Calculated properties

rhombohedral Cu₃VTe₃S in R3m, hydrogen in an interstitial position
functional: r2SCAN with HSE06 band edges
(+1/0) level relative to the valence band maximum: 0.38 eV
(+1/0) level's depth below the conduction band minimum: 0.66 eV
(0/-1) level relative to the valence band maximum: 0.62 eV
(0/-1) level's depth below the conduction band minimum: 0.42 eV

L-Mg₂NF(100) surface, Mg₂NF termination above Mg₂NF, from the bulk band edges
functional: HSE06
IP: 4.8 eV